First-principles data

BiPt3O8 in P6_3mc, No. 186
functional: DFT-r2SCAN
per-atom electron population of the occupied O(2p) states: 4.8
DOS-weighted average of E − EF over occupied O 2p states: -4.41 eV

ScRh4PdGa2 in P4/mmm
functional: DFT-r2SCAN
per-atom electron population of the occupied Sc(3d) states: 1.8
DOS-weighted average of E − EF over occupied Sc 3d states: -2.82 eV
per-atom electron population of the occupied Rh(4d) states: 8.4
DOS-weighted average of E − EF over occupied Rh 4d states: -2.54 eV
per-atom electron population of the occupied Pd(4d) states: 9.2
DOS-weighted average of E − EF over occupied Pd 4d states: -3.02 eV

La2Co5Zn12 in R-3m, No. 166
functional: DFT-r2SCAN
per-atom electron population of the occupied Zn(3d) states: 10
DOS-weighted average of E − EF over occupied Zn 3d states: -7.51 eV

Y3SiN in Cmcm, No. 63
functional: DFT-r2SCAN
per-atom electron population of the occupied Y(4d) states: 1.9
DOS-weighted average of E − EF over occupied Y 4d states: -2.18 eV
per-atom electron population of the occupied Si(3p) states: 3.1
DOS-weighted average of E − EF over occupied Si 3p states: -2.17 eV
per-atom electron population of the occupied N(2p) states: 4.1
DOS-weighted average of E − EF over occupied N 2p states: -3.55 eV

C26H31NO3 in P1, No. 1
functional: r2SCAN+rVV10
per-atom electron population of the occupied N(2p) states: 3.4
centroid of the occupied N 2p PDOS (E_VBM = 0): -4.33 eV

BaAl2Te4 in P4/nbm, No. 125
functional: r2SCAN+rVV10
per-atom electron population of the occupied Ba(5p) states: 6.0
centroid of the occupied Ba 5p PDOS (E_VBM = 0): -12.88 eV
per-atom electron population of the occupied Al(3p) states: 1.8
per-atom electron population of the occupied Te(5s) states: 1.7
centroid of the occupied Te 5s PDOS (E_VBM = 0): -10.24 eV
per-atom electron population of the occupied Te(5p) states: 4.7

AgS2O6F2 in P2_1/c, No. 14
functional: DFT-r2SCAN
per-atom electron population of the occupied Ag(4d) states: 9.4
centroid of the occupied Ag 4d PDOS (E_VBM = 0): -2.47 eV
per-atom electron population of the occupied S(3p) states: 1.3
centroid of the occupied S 3p PDOS (E_VBM = 0): -6.76 eV
per-atom electron population of the occupied O(2p) states: 4.8
centroid of the occupied O 2p PDOS (E_VBM = 0): -3.48 eV

Rb2NiCo2S4 in Fmmm, No. 69
functional: DFT-r2SCAN
per-atom electron population of the occupied S(3p) states: 4.8
centroid of the occupied S 3p PDOS (E_VBM = 0): -4.08 eV

TaPd5Pt6 in Immm, No. 71
functional: DFT-r2SCAN
per-atom electron population of the occupied Ta(5d) states: 3.6
DOS-weighted average of E − EF over occupied Ta 5d states: -3.82 eV
per-atom electron population of the occupied Pd(4d) states: 9.3
DOS-weighted average of E − EF over occupied Pd 4d states: -2.82 eV
per-atom electron population of the occupied Pt(5d) states: 8.9
DOS-weighted average of E − EF over occupied Pt 5d states: -3.33 eV

C9H15NO2 in P1
functional: r2SCAN+rVV10
per-atom electron population of the occupied C(2p) states: 2.8
centroid of the occupied C 2p PDOS (E_VBM = 0): -4.53 eV
per-atom electron population of the occupied H(1s) states: 0.7
centroid of the occupied H 1s PDOS (E_VBM = 0): -4.77 eV
per-atom electron population of the occupied O(2p) states: 4.6
centroid of the occupied O 2p PDOS (E_VBM = 0): -3.01 eV

CrMnRh6 in P-6m2, No. 187
functional: DFT-r2SCAN
per-atom electron population of the occupied Cr(3d) states: 4.9
DOS-weighted average of E − EF over occupied Cr 3d states: -2.35 eV
per-atom electron population of the occupied Mn(3d) states: 5.5
DOS-weighted average of E − EF over occupied Mn 3d states: -2.78 eV
per-atom electron population of the occupied Rh(4d) states: 8.2
DOS-weighted average of E − EF over occupied Rh 4d states: -3.03 eV

Ag2MgP2S6 in C2/c, No. 15
functional: DFT-r2SCAN
per-atom electron population of the occupied Ag(4d) states: 9.8
centroid of the occupied Ag 4d PDOS (E_VBM = 0): -2.82 eV
per-atom electron population of the occupied P(3p) states: 2.9
per-atom electron population of the occupied S(3p) states: 4.7
centroid of the occupied S 3p PDOS (E_VBM = 0): -2.59 eV

Sc2PtCuGa4 in Amm2
functional: DFT-r2SCAN
per-atom electron population of the occupied Ga(4s) states: 1.1
DOS-weighted average of E − EF over occupied Ga 4s states: -7.17 eV
per-atom electron population of the occupied Ga(4p) states: 2.4
DOS-weighted average of E − EF over occupied Ga 4p states: -3.56 eV

LaPtAu in Pmma
functional: DFT-r2SCAN
per-atom electron population of the occupied Au(5d) states: 9.6
DOS-weighted average of E − EF over occupied Au 5d states: -4.55 eV

Rb2KInF6 in P2_1/c, No. 14
functional: DFT-r2SCAN
per-atom electron population of the occupied Rb(4p) states: 6.0
centroid of the occupied Rb 4p PDOS (E_VBM = 0): -6.79 eV
per-atom electron population of the occupied K(3p) states: 6.0
centroid of the occupied K 3p PDOS (E_VBM = 0): -9.00 eV
per-atom electron population of the occupied In(5s) states: 0.4
centroid of the occupied In 5s PDOS (E_VBM = 0): -3.29 eV

BaAuScSe2S in Cmcm, No. 63
functional: DFT-r2SCAN
per-atom electron population of the occupied Ba(5p) states: 6.0
centroid of the occupied Ba 5p PDOS (E_VBM = 0): -13.22 eV
per-atom electron population of the occupied Au(5d) states: 9.6
centroid of the occupied Au 5d PDOS (E_VBM = 0): -4.04 eV
per-atom electron population of the occupied Sc(3d) states: 1.6
per-atom electron population of the occupied Se(4p) states: 5.0